- Ta-Nb-Cu-Al compound TaNbCu2Al2 (#38), Al(Cu)^{0} (site 2 of 3), 36-atom supercell: HSE06 density of states within about 0.4 eV of the Fermi level 0.378 states/eV per atom
- Sr-Zn-Sn compound SrZnSn (#194): r²SCAN+D3(BJ)-ATM density of states within about 0.4 eV of the Fermi level 0.252 states/eV per atom
- lanthanum bismuth telluride (La2BiTe) (#141), La(i)^{0}, 32-atom supercell: HSE06 density of states within about 0.4 eV of the Fermi level 0.467 states/eV per atom
- Ba3Au4Cu2 (C2/m), Fe substituting for Cu, 1 in 6: r2SCAN density of states within about 0.4 eV of the Fermi level 0.441 states/eV per atom, spin polarisation near the Fermi level -10.05 %, net spin moment of the cell 3.018 μB, largest spin moment on one atom 3.103 μB
- ScTeS (Cmcm), Br substituting for Te, 1 in 12: TM density of states within about 0.4 eV of the Fermi level 0.313 states/eV per atom
- lanthanum titanium oxide (LaTiO3) (#167), O(i)^{0}, 30-atom supercell: HSE06 density of states within about 0.4 eV of the Fermi level 0.260 states/eV per atom
- Ag-In compound AgIn (#191), Pb(Ag), site fraction 1/18: PBEsol density of states within about 0.4 eV of the Fermi level 0.339 states/eV per atom
- Mg-Ir-Zn compound Mg4IrZn (#140), Cu(Ir), site fraction 1/8: LDA density of states within about 0.4 eV of the Fermi level 0.407 states/eV per atom
- Ca-Y-Au compound Ca2Y2Au3 (#166), Va(Y)^{0}, 28-atom supercell: MVS density of states within about 0.4 eV of the Fermi level 0.732 states/eV per atom
- Cr-Pd-In compound CrPd6In (#123): HSE06 density of states within about 0.4 eV of the Fermi level 0.530 states/eV per atom, largest spin moment on one atom 3.530 μB
- TaPtSe5 (Cmcm): N12-SX density of states within about 0.4 eV of the Fermi level 0.180 states/eV per atom
- Ra2IrNiO6 (Fm-3m), Au substituting for Ni, 1 in 4: PBEsol (remark: doubtful: the moment doesn't fit the electron count, so bands are partly filled on this k-mesh) density of states within about 0.4 eV of the Fermi level 0.505 states/eV per atom, spin polarisation near the Fermi level -8.21 %, net spin moment of the cell 17.29 μB, largest spin moment on one atom 1.600 μB
- Mn-Co-Ga compound MnCo4Ga3 (#166): MGGAC density of states within about 0.4 eV of the Fermi level 0.592 states/eV per atom, spin polarisation near the Fermi level 1.31 %, largest spin moment on one atom 3.479 μB
- Ti-Pt compound Ti3Pt (#223), Mo(Pt), site fraction 1/8: PBEsol density of states within about 0.4 eV of the Fermi level 1.254 states/eV per atom
- Ca-Pd-Cu compound Ca2Pd2Cu (#71), Va(Ca)^{0}, 30-atom supercell: optB88-vdW density of states within about 0.4 eV of the Fermi level 0.369 states/eV per atom
- 5H-CaAlSi (P-6m2), Zr substituting for Ca (site 3 of 3), 1 in 15: HSE06 density of states within about 0.4 eV of the Fermi level 0.263 states/eV per atom
- hafnium copper arsenide (Hf6CuAs2) (#157), Hf(As)^{0}, 27-atom supercell: HSE06 density of states within about 0.4 eV of the Fermi level 0.559 states/eV per atom
- Ta-Ir-Au compound Ta2Ir2Au (#127): HSE12s+SOC density of states within about 0.4 eV of the Fermi level 0.428 states/eV per atom
- Ca-Pt-Ga compound Ca3Pt2Ga4 (#12): r2SCAN density of states within about 0.4 eV of the Fermi level 0.464 states/eV per atom
- Sr-Pd compound Sr3Pd (#63), Ca(Sr) (14-fold site), site fraction 1/18: r2SCAN density of states within about 0.4 eV of the Fermi level 0.694 states/eV per atom
- lanthanum chromium nickel oxide (La2CrNiO6) (#148): PBEsol density of states within about 0.4 eV of the Fermi level 0.430 states/eV per atom, spin polarisation near the Fermi level 90.94 %, largest spin moment on one atom 2.076 μB, energy of mixing from LaNiO3 and LaCrO3 in the R-3c structure -6.452 meV/atom
- ytterbium cadmium germanide (YbCdGe) (#157): r2SCAN density of states within about 0.4 eV of the Fermi level 0.108 states/eV per atom
- Sc4GaC2Sb (P-6m2): PBEsol density of states within about 0.4 eV of the Fermi level 0.440 states/eV per atom
- MoAl5 (R-3c), Fe substituting for Al (next to 9 Al and 3 Mo), 10% Fe: PBEsol density of states within about 0.4 eV of the Fermi level 0.516 states/eV per atom, spin polarisation near the Fermi level -9.14 %, net spin moment of the cell 1.685 μB, largest spin moment on one atom 1.554 μB
- Zr-Pt-In compound ZrPtIn5 (#123), Pd(Pt), site fraction 1/4: LDA density of states within about 0.4 eV of the Fermi level 0.487 states/eV per atom
- Sc-Pd-Ni-Ag compound Sc4PdNi2Ag (#166): r2SCAN density of states within about 0.4 eV of the Fermi level 0.682 states/eV per atom
- W-Pd-Zn compound WPd6Zn (#123), Va(W)^{0}, 32-atom supercell: r²SCAN+D3(BJ)-ATM density of states within about 0.4 eV of the Fermi level 0.659 states/eV per atom
- In-Sn compound In6Sn (#148), Pb(Sn), site fraction 1/5: PBEsol (remark: doubtful) density of states within about 0.4 eV of the Fermi level 0.520 states/eV per atom
- body-centered cubic Au, Ni(Au), dopant: Ni, 1.85%: HSE06 density of states within about 0.4 eV of the Fermi level 0.268 states/eV per atom
- Cr2Ir2C (C2/m): PBEsol density of states within about 0.4 eV of the Fermi level 0.790 states/eV per atom
- Ni-Cu compound Ni7Cu2 (#189), Va(Ni)^{0} (12-fold site), 27-atom supercell: r2SCAN density of states within about 0.4 eV of the Fermi level 1.057 states/eV per atom, spin polarisation near the Fermi level -69.25 %, net spin moment of the cell 12.94 μB, largest spin moment on one atom 0.790 μB
- beta-SrSi2 (I41/amd), Ba substituting for Sr, 1 in 10: PBEsol density of states within about 0.4 eV of the Fermi level 0.295 states/eV per atom